crystal & symmetry & functional & result \\
\hline
Y4As3Se & I4/mmm & r2SCAN meta-GGA & electric field gradient (EFG) V_zz at selenium nuclei 0.35 ×10²¹ V/m²; asymmetry parameter η of the Se EFG tensor 0.00 \\
SrFe2AsP & I4mm & r2SCAN meta-GGA & C11 137 GPa; C12 30.2 GPa; C13 40.0 GPa; C33 85.5 GPa; C44 31.8 GPa; C66 52.1 GPa \\
CaLa2Rh & R3m & r2SCAN meta-GGA & modulus of hydrostatic compression 21.7 GPa \\
Rb2SrOs2O7 & I4/mmm & r2SCAN meta-GGA & mean atoms-in-molecules (AIM) charge on Rb 0.85 e; mean atoms-in-molecules (AIM) charge on Sr 1.65 e; mean atoms-in-molecules (AIM) charge on Os 2.33 e; mean atoms-in-molecules (AIM) charge on O -1.14 e \\